DFT results

InSiTe$_{3}$ (space group P-31m, No. 162), biaxially strained by +1% in the (0001) plane, cell otherwise fixed / HSE06+D3 / theoretical bandgap energy: 1.1 eV
AgCuSc$_{2}$O$_{4}$ (space group P-6m2, No. 187) / DFT-PBEsol / enthalpy of formation: -2.4 eV per atom
Ga2Al2NP3 (space group P3m1) / PET-OMat-S (machine-learned potential) (remark: without LO-TO splitting) / top zone-centre optical mode: 573 cm^-1
ordered Rb$_{1.5}$K$_{0.5}$ZnPb (space group Pm, No. 6), in the unit cell of Rb$_{3}$KCd$_{2}$Pb$_{2}$ / DFT-HSE06 / theoretical bandgap energy: 0.4 eV
CdGeCl$_{4}$ (space group C2/m, No. 12) / r²SCAN+rVV10 / polycrystalline shear modulus in the Voigt-Reuss-Hill approximation: 10.46 GPa / Young's modulus (Voigt–Reuss–Hill average): 27.10 GPa / Voigt-Reuss-Hill Poisson ratio ν$_{VRH}$: 0.295
OsV$_{3}$Hf$_{2}$ (space group R-3m, No. 166) / BEEF-vdW (remark: doubtful: the average over energy may be far from the value at the Fermi level itself, and can even change the other way) / D(E) averaged from about 0.2 eV below to about 0.2 eV above E$_{F}$: 0.947 states/eV per atom
LaY2Co4Ga2 (space group C2/m) / GAM / D(E) averaged from about 0.2 eV below to about 0.2 eV above E$_{F}$: 1.048 states/eV per atom / spin polarization near the Fermi level: -37.70 % / largest atomic spin magnetic moment: 1.375 Bohr magnetons
1T-NbS2 (space group P-3m1), +1.2% uniaxial strain along [1-100] / r²SCAN+D3(BJ) / avg. transverse strain ε$_{T}$: -0.249 %
BiY$_{2}$Te (space group Imma, No. 74) / TM (remark: doubtful: it includes the strain energy of another functional's geometry) / enthalpy of formation: -1.2 eV per atom
MgSr$_{2}$Te$_{3}$ (space group P-3m1, No. 164), P-3m1 atomic arrangement with 17% mixed pairs / WC (remark: doubtful: it includes the strain energy of another functional's geometry) / E$_{rel}$ (reference: P-3m1 ordering, 33% unlike pairs): 3.817 meV per atom
IrCoTi$_{2}$Ge$_{2}$ (space group Pmc2$_{1}$, No. 26) / PET-OMat-S (machine-learned potential) / V/N: 15 Å³/atom
AlLiC (space group P6$_{3}$/mmc, No. 194) / DFT-PBEsol / polycrystalline shear modulus in the Voigt-Reuss-Hill approximation: 51.66 GPa / Young's modulus (Voigt–Reuss–Hill average): 125.7 GPa / elastic stiffness c11: 276.6 GPa / elastic stiffness c12: 149.8 GPa / elastic stiffness c13: 22.45 GPa